* InAlPSb [Pmm2], neutral P-on-In antisite (site 2 of 3), 24-atom cell, from the pure elements: AM05 (remark: doubtful: it includes the strain energy of another functional's geometry) defect formation energy 1.77 eV
* Si5C [P-3m1], neutral C vacancy, 36-atom cell, Si-rich: HSE06 hybrid DFT (remark: doubtful: it includes the strain energy of another functional's geometry) defect formation energy 1.66 eV
* ordered Cd0.25Zn0.75S0.75Te0.25 [R3m], neutral antisite Te on the Zn sublattice, pure-element reservoirs, 32-atom supercell: HSE06 hybrid DFT defect formation energy 3.64 eV
* Mo1 Nb2 Ru1 [Fm-3m], neutral N interstitial, pure-element reservoirs, 32-atom supercell: PET-OMAD-S (machine-learned potential) defect formation energy -0.78 eV
* ScHfSb [P4/nmm], neutral Sb-on-Sc antisite, 24-atom cell, from the pure elements: DFT (PBEsol) defect formation energy 2.66 eV
* Nb1 S3 Te1 W1 [Pm], neutral vacancy on the S sublattice (site 2 of 3), pure-element reservoirs, 36-atom supercell: HSE06+D3(BJ) (remark: doubtful: it includes the strain energy of another functional's geometry) defect formation energy 3.71 eV
* Ag3 Ni3 Sn2 [Pmm2], neutral vacancy on the Sn sublattice (site 2 of 2), pure-element reservoirs, 32-atom supercell: DFT-LDA (remark: doubtful: it includes the strain energy of another functional's geometry) defect formation energy 2.50 eV
* H1 Se2 Ta1 [R3m], neutral vacancy on the Ta sublattice, pure-element reservoirs, 28-atom supercell: PET-OMat-S (machine-learned potential) (remark: doubtful: it includes the strain energy of another functional's geometry) defect formation energy 6.67 eV
* Sc2ZrPd [P4/mmm], neutral Sc vacancy, 32-atom cell, from the pure elements: vdW-DF3-opt2 (remark: doubtful: it includes the strain energy of another functional's geometry) defect formation energy 2.48 eV
* In2 N7 Sc2 Y3 [Imm2], neutral vacancy on the N sublattice (site 2 of 7), pure-element reservoirs, 28-atom supercell: BLYP (remark: doubtful: it includes the strain energy of another functional's geometry) defect formation energy 2.14 eV
* Cd3 Pb1 Se3 Te1 [Pmm2], neutral antisite Pb on the Cd sublattice (next to 2 Se and 2 Te), pure-element reservoirs, 32-atom supercell: r2SCAN+SOC (remark: doubtful: it includes the strain energy of another functional's geometry) defect formation energy 1.06 eV
* La3NPBi [P21/m], neutral P vacancy, 24-atom cell, from the pure elements: PET-MAD-S 1.6 (machine-learned potential) defect formation energy 4.03 eV